DFT results

crystal, space group, system, functional, result
ordered InP₀.₅As₀.₅, Pmm2, -, WC, theoretical E_LUMO − E_HOMO 0.051 eV
Cu₂ZnGeTe₄, I4̄2m, "Sn_Ge defect, 1 of 4 replaced", r2SCAN, theoretical E_LUMO − E_HOMO 0.000 eV
Pb₇S₄Se₃, P1, "As_Se defect (site 2 of 3), 1 of 6 replaced", HSE06, theoretical E_LUMO − E_HOMO 0.000 eV
stannite copper cadmium tin selenide, I4̄2m, "C_Se defect, 1 of 16 replaced", LDA, theoretical E_LUMO − E_HOMO 0.000 eV
K₃AuSn₄, Pmmn, "Bi_Sn defect (site 2 of 2), 1 of 16 replaced", MS1, theoretical E_LUMO − E_HOMO 0.000 eV
In₂B₂PAs₃, Cm, -, PBEsol, theoretical E_LUMO − E_HOMO 0.000 eV
CsNa₂F₃, Immm, "O_F defect (6-fold site), 1 of 15 replaced", r2SCANh, theoretical E_LUMO − E_HOMO 3.184 eV; net spin magnetic moment per cell 1 μ_B; highest spin magnetic moment among all atomic sites 0.904 μ_B
ordered Hf₀.₅Zr₀.₂₅Ti₀.₂₅S₂, P3m1, "V_S× defect (site 6 of 8), periodic cell with 36 atoms", DD-RSH-CAM, theoretical E_LUMO − E_HOMO 0.307 eV; net spin magnetic moment per cell 2 μ_B; highest spin magnetic moment among all atomic sites 0.546 μ_B
MgAl2O4, Cmcm, "Au substituting for Al, 1 in 12", DD-RSH-CAM, theoretical E_LUMO − E_HOMO 3.935 eV
Ga₂AlAsSb₂, P2, "Sn_Sb defect (site 3 of 3), 1 of 8 replaced", mBJ, theoretical E_LUMO − E_HOMO 0.000 eV
SnGe, P-6m2, "neutral Cu interstitial, 36-atom cell", r2SCAN, theoretical E_LUMO − E_HOMO 0.000 eV
Ga₂SbBi, P4̄m2, "Ga_Sb× defect, periodic cell with 32 atoms", LDA, theoretical E_LUMO − E_HOMO 0.000 eV